Calculated properties

| Formula | Symmetry | System | Functional | Remark | Result |
|---|---|---|---|---|---|
| amorphous In-Zn-O with In:Zn = 1:3 | - | Zn atom (bonded to 3 O; 3.03 Å from the defect) at interstitial H (charge +1; as a hydroxyl; nearest metals Zn at 2.3 Å, In at 2.5 Å, Zn at 2.7 Å, Zn at 2.7 Å and Zn at 2.8 Å) | r²SCAN | such values missed their lab check; a learned potential made the glass; includes a lasting rearrangement of the glass | quadrupole coupling C_Q of ⁶⁷Zn 50.6 MHz; field-gradient asymmetry η 0.28 |
| amorphous In-Zn-O with In:Zn = 1:2 | - | Zn atom (neighbours O at 1.95, 2.00 and 2.06 Å; H at 1.60 Å; nearest metal Zn at 2.71 Å; 1.6 Å from the defect) at an O vacancy holding one H (charge -1; as H on metal; the missing O was bonded to 1 In and 3 Zn; nearest metals In at 1.9 Å, Zn at 1.9 Å, Zn at 2.3 Å, Zn at 2.4 Å and Zn at 3.6 Å) | r²SCAN | such values missed their lab check; a learned potential made the glass; it may ionize in a larger cell; metals trap two of the electrons, and in HSE06 such forms are almost never as stable as charge +1 | quadrupole coupling C_Q of ⁶⁷Zn 21.9 MHz; field-gradient asymmetry η 0.66 |
| densified vitreous SiO2 | - | reaction Si-O + H2O → Si-OH + H-O of one molecule with one Si-O bond, unreacted host alone, at one 1.62 Å bond selected for a low saddle-point energy, between the attacked Si (bonded to 4 O) and the leaving O (bonded to 2 Si, bond angle 138°) | r2SCAN+rVV10 | the glass is a bond-switching model | Bader charge of the attacked Si 3.26 e; Bader charge of the leaving O -1.62 e |
| polar orthorhombic HfO2 | Pca21, No. 29 | titanium incorporated on the hafnium sublattice, lowest formation energy configuration for each q | HSE06 | the supercell may bias an open shell's anisotropy; not checked against measurements | lowest principal value of the elastic dipole (positive if it expands the crystal) (charge -2, Fermi level at the valence band top) 0.9 eV; middle principal value of the elastic dipole (positive if it expands the crystal) (charge -2, Fermi level at the valence band top) 7.6 eV; highest principal value of the elastic dipole (positive if it expands the crystal) (charge -2, Fermi level at the valence band top) 9.3 eV |
| (0001) LaF3 surface | - | reaction La* + 3 F* + 3 CH4(g) → La vacancy + La(CH3)3(g) + 3 HF(g) at a top La atom (originally bonded to 9 F), 1.33 nm² supercell | ωB97M-V//r2SCAN+rVV10 | r2SCAN+rVV10 missed its lab check on which materials etch | overall reaction energy per atom removed 15.01 eV |
| amorphous In-Zn-O with In:Zn = 2:1 | - | O atom (bonded to 1 In and 2 Zn; 3.65 Å from the defect) at an O vacancy holding one H (charge -1; as H on metal; the missing O was bonded to 3 In and 1 Zn; nearest metals Zn at 1.8 Å, In at 1.8 Å, In at 2.2 Å, Zn at 2.9 Å and In at 3.2 Å) | r²SCAN | not checked against measurements; a learned potential made the glass; it may ionize in a larger cell; metals trap two of the electrons, and in HSE06 such forms are almost never as stable as charge +1; without the cell's charged background, about 0.2 eV higher per unit of positive charge; with the core hole its sign may differ | initial-state O 1s binding-energy shift (relative to its element's mean in the defect-free film) -0.86 eV; initial-state O 1s binding-energy shift (relative to the same atom without the defect) -0.29 eV |
| gas-phase ion-pair formation e⁻ + Nb(NtBu)(OH)2 → Nb(OH)2⁻ + NtBu⁺ (rearranged) + e⁻ | - | - | PBE0-D3(BJ)//ωB97X-D3(BJ) | not checked against measurements | thermochemical threshold energy at 0 K 10.66 eV |
| F–H bond scission of HF* to F* + H* over the Si termination of TaSi2(10-12) | - | - | harmonic transition-state theory on r2SCAN+rVV10//rev-vdW-DF2 | the same calculation in rev-vdW-DF2 missed its lab check on barriers | log10 of the forward rate constant in s⁻¹ (200 °C) 11.1; log10 of the forward rate constant in s⁻¹ (300 °C) 11.1; log10 of the forward rate constant in s⁻¹ (400 °C) 11.1; log10 of the backward rate constant in s⁻¹ (300 °C, per site at unit coverages) -0.7; log10 of the reaction probability per collision from the gas (300 °C) -0.9 |
| amorphous Ga-Zn-O with Ga:Zn = 1:1 | - | H atom (neighbours Ga at 1.70 Å (which has 3 O), Ga at 1.75 Å (2 O); nearest O at 2.72 and 2.80 Å) at an O vacancy holding one H (charge 0; as H on metal; the missing O was bonded to 2 Ga and 1 Zn; nearest metals Ga at 1.6 Å, Ga at 1.9 Å, Zn at 2.5 Å, Zn at 3.0 Å and Zn at 3.3 Å) | LAK on r2SCAN geometries | not checked against measurements; a learned potential made the glass; this form is never the stable one in HSE06 | isotropic ¹H hyperfine coupling 108 MHz; principal ¹H hyperfine value (smallest in size) 101 MHz; principal ¹H hyperfine value (middle in size) 103 MHz; principal ¹H hyperfine value (largest in size) 121 MHz |
| Si(110), with one H on each top Si atom | - | reaction PH3 → PH2* + H* (opening one of the surface's Si-Si bonds), 1.25 nm² cell | rev-vdW-DF2//r2SCAN+rVV10 | not checked against measurements | reaction energy (from the separated reactants to the adsorbed products) 0.23 eV |
| alpha-Al2O3 | R-3c, No. 167 | ruthenium interstitial, total spin moment of 2 μB in the +4 charge state and 1 μB in the +3 charge state | DD-r2SCAN | the same atoms are lower as another defect; it has rearranged away from the named sites; an unsure charge correction | transition level above valence band (+4/+3) 1.91 eV; transition level below conduction band (+4/+3) 8.24 eV |
| Mo | Im-3m | in compression along [100], other stresses relaxed | PBEsol | - | true compressive stress (at 0.8% compressive strain) 3.35 GPa; true compressive stress (at 2% compressive strain) 8.70 GPa; true compressive stress (at 4% compressive strain) 17.9 GPa; true compressive stress (at 6% compressive strain) 27.1 GPa; true compressive stress (at 8% compressive strain) 35.0 GPa; true compressive stress (at 10% compressive strain) 39.2 GPa |